Calculated properties

Calculations on the (11-20) surface of Ta2Hf2CN3 [P-3m1] (thickness t = 7.7 Å) with HISS (remark: doubtful: it includes the strain energy of another functional's geometry) yield a surface energy per unit area of 2.95 J/m².
With BEEF-vdW, we obtain for the (110) surface of Fe2NiSe4 [C2/m] (thickness t = 9.9 Å) (remark: doubtful: it includes the strain energy of another functional's geometry) a surface energy per unit area of 0.39 J/m².
Calculations on a neutral In-on-As antisite (next to 4 Ga and 2 In) in In4Ga3As2Sb5 [P1] (28-atom cell, from the pure elements) with GGA-PBEsol yield a ΔEf of 0.14 eV.
Calculations on a neutral Pd vacancy (site 1 of 4) in Sr3YPd8 [Cm] (36-atom cell) with HSE06 yield a mean density of states in a window of roughly ±0.4 eV centred on EF of 0.341 states/eV per atom.
Calculations on Ni2Ir5Fe2 [C2/m] with PET-OMat-S (machine-learned potential) (remark: not the ground state) yield a heat of formation of 0.00 eV per atom.
Calculations on Ti6Hf6TeS11Se12 [P31m] with rVV10 yield a mean density of states in a window of roughly ±0.4 eV centred on EF of 0.313 states/eV per atom.
Calculations on the (11-20) surface of PtCo2Ir [R-3m] (thickness t = 5.3 Å) with GGA-PBEsol yield a surface energy per unit area of 2.69 J/m².
With PBEsol+DMFT, we obtain for a neutral N interstitial in Fe6GaGe [P-6m2] (24-atom cell) a largest paramagnetic-state d-shell local moment at long times of 1.763 μB and an instantaneous d-shell moment (maximum over sites) of 2.317 μB.